DFT results

r2SCAN run on RuPdInGa in Pmmm, No. 47 finished: electron-phonon coupling constant λ = 0.449, electronic MFP λ_e (T = 300 K) = 10.13 nm
r2SCAN run on CaLaSi2 in Amm2, No. 38 finished: electron-phonon coupling constant λ = 0.486, electronic MFP λ_e (T = 300 K) = 4.026 nm